{"formula": "3C-SiC", "sg": "F4̄3m, cubic", "case": "P-vacancy pair (PSi–VSi), polytype 3C, defect charge -1, total spin 1, point group close to Cs", "xc": "r2SCAN on HSE06 geometries", "remark": "such values missed their lab check; not corrected for spin contamination; values under 150 MHz may be the supercell's", "zero-field splitting D (spin-spin part only) [MHz]": 2040, "size of the zero-field splitting E (spin-spin part only) [MHz]": 73}
{"formula": "Si₂N₂O", "sg": "Cmc2₁, orthorhombic", "case": "B-N pair (BSi–NO), q = 0, S = 1, approximate C1 symmetry", "xc": "PBEsol on HSE06 geometries", "remark": "such values missed their lab check; not corrected for spin contamination", "zero-field splitting D (spin-spin part only) [MHz]": 29542, "size of the zero-field splitting E (spin-spin part only) [MHz]": 202}